Computed values

| crystal | space group | case | functional | remark | result |
|---|---|---|---|---|---|
| the reaction NH3* → NH2* + H* on Ru(0001) precovered with 1.3 hfac per nm² | - | 1.59 nm² cell, hfac: hexafluoroacetylacetonate | harmonic transition-state theory on RPBE//rev-vdW-DF2 | any barrier to entering the layer is left out | log10 of the reaction probability per collision from the gas (300 °C, if the layer doesn't block it) -7.4 |
| m-HfO₂ | - | V_O–Sc_Hf pair, charge -1, on the O site with 4 Hf at 2.14 to 2.25 Å | r2SCAN | such values missed their lab check | initial-state O 1s binding-energy shift from the perfect crystal (one atom 3.2 Å from the defect's centre) -0.50 eV; initial-state O 1s binding-energy shift from the perfect crystal (mean over 2 atoms 3.4 Å from the defect's centre) -0.02 eV; initial-state O 1s binding-energy shift from the perfect crystal (one atom 4.2 Å from the defect's centre) -0.20 eV |
| substitutional Sc on the Al sublattice at the Al₃Sc(111)/N-terminated wurtzite AlN(0001̄) coincidence interface | - | one antisite atom per 1.16 nm², matched at 4:13 surface cells, rotated by 13.9°, AlN strained by 3.2% and 3.2% | r2SCAN | not checked against measurements; an idealized interface, with no sites tried inside the AlN | segregation energy from a substitutional site in bulk Al3Sc (negative if bound) (most stable site) -1.59 eV |
| near-interface oxygen vacancy in a-HfO₂/a-Al₂O₃ | - | 0.1 Å into the amorphous Al2O3 from interface 1, at a site bonded to 1 Al + 2 Hf | TASK | one site in one model; one charge is only metastable; the glass itself may hold the carrier; the defect moves or rebonds away from this site; a nearby site is lower; a lower state of another sort isn't counted; a lower structure may be missing; the same calculation in HSE06 missed its lab check | transition level above valence band of amorphous HfO2 (+2/+1) 5.95 eV |
| InAl₃P₄ | P4̄3m | Ge_P center, an ordered alloy, with the pure elements as reservoirs | HSE06 | not checked against measurements | formation energy with Fermi level in mid gap 2.09 eV; most stable charge with Fermi level in mid gap -1 e; formation energy with Fermi level at valence band top (charge +1) 2.24 eV; formation energy with Fermi level at valence band top (charge 0) 2.52 eV; formation energy with Fermi level at valence band top (charge -1) 3.29 eV |
| O/RuAl(110) adlayer system with atomic O on the mixed Al/Ru termination | - | 1.01 nm² cell | rev-vdW-DF2 | - | work function (7.9 per nm²) 5.94 eV; mean Bader charge per adsorbate (7.9 per nm²) -1.44 e |
| a P vacancy near the interface of HfO2 on In-terminated InP(001) | - | 2.0 Å into the InP from interface 2, the lower cation-terminated (001) face of InP against HfO2, at a site bonded to 4 In | HSE06 | one site in one model; a metastable level; this method missed its lab check | transition level above valence band of amorphous HfO2 (+2/+1) 1.79 eV; transition level below conduction band of amorphous HfO2 (+2/+1) 3.76 eV |
| amorphous In-Zn-O with In:Zn = 1:1 | - | O atom (of a hydroxyl; neighbours In at 2.19 Å (which has 5 O), In at 2.27 Å (6 O), In at 2.29 Å (6 O); H at 0.987 Å; 0.99 Å from the defect) at interstitial H (charge +1; as a hydroxyl; nearest metals In at 2.6 Å, In at 2.7 Å, In at 2.8 Å, Zn at 3.0 Å and In at 3.1 Å), 1 eV broadening, energy scale calibrated to ZnO's measured peak | r2SCAN with half a core hole | such values missed their lab check; a learned potential made the glass | onset of the O K-edge absorption (where the cross-section reaches 0.25 Mb) 532.90 eV; centroid of the O K-edge absorption (over 528 to 548 eV) 540.00 eV; peak energy of the O K-edge absorption (1st of 2 peaks) 534.5 eV; peak energy of the O K-edge absorption (2nd of 2 peaks) 541.1 eV |
| bare monoclinic ZrO₂(1̄11) substrate | - | ordered monolayer of the carboxylic acid C13H23F3O2 (R-COOH → RCOO* + H*, R = 12,12,12-trifluorododecyl, H* on a surface anion), 2.25 molecules per nm², 1 per cell | optB88-vdW on rev-vdW-DF2 geometries | not checked against measurements | reaction energy per molecule (from the uncoated surface and the gas, negative if favourable) -3.76 eV |
| W₂C | P3̄1m | one F atom captured by the C monovacancy, the lowest of the inequivalent C sites | r2SCAN | not checked against measurements; includes the vacancy's move to another kind of site | log10 of the vacancies per host atom needed to trap half of the F (100 °C) -1.6; log10 of the vacancies per host atom needed to trap half of the F (400 °C) -1.0; log10 of the vacancies per host atom needed to trap half of the F (800 °C) -0.7 |
| Re atom inserted into amorphous TiSi | - | relaxed from the largest voids, mean over sites | r2SCAN | a learned potential made the glass | Bader charge of Re (at rest) -1.18 e; Bader volume of Re (at rest) 20.3 Å³; magnetic moment of Re (at rest) 0 μB; distance from Re to its nearest atom (at rest) 2.42 Å |
| alpha-SnO | P4/nmm | interstitial H next to interstitial H, charge 0, C4v symmetry, local vibrational mode: the 2nd highest of 3, mainly a rattling of the whole H2 molecule | HSE06 at r2SCAN's lattice | rough, as the stretch pulls hard on its neighbours | harmonic wavenumber 868 cm-1 |
| the reaction Hacac* → acac* + H* on Co/Si-terminated CoSi2(110) | - | Hacac: acetylacetone (enol), acac: acetylacetonate | RPBE//rev-vdW-DF2 | the reactant is unbound in this method, so this means little | activation barrier from the adsorbed reactant 0.52 eV |
| zircon (ZrSiO₄) | - | Hᵢ center, charge 0, spin 1/2, about C1 symmetry, nucleus: Zr with 8 O at 2.16 to 2.34 Å and 1 H at 2.53 Å, with the most spin | PBEsol on HSE06 geometries | this charge is never the stable one | net spin on the atom (in its Voronoi cell) 0.501 electrons |
| the reaction CCHCH2CHCCHCO* → CCHCH2CHCCHC* + O* on Pt(111) | - | - | rev-vdW-DF2 | not checked against measurements | reaction energy (each species adsorbed separately) 1.16 eV |
| α-cristobalite SiO₂(101) slab bearing 4.9 single silanols (≡Si-OH) per square nanometer of surface | - | band of the antisymmetric C-H stretch of CH2 bonded to two C (2 modes per cell) at the reacting site after the step O-H* + Ir(MeCp)(chd) → O-Ir(chd)* + MeCpH (chd = 1,3-cyclohexadiene), 1.6 nm² cell | PBEsol | not checked against measurements; the product may have lower forms; rough, from few k-points | infrared intensity (per cell, summed over both in-plane directions) 1.1 km/mol |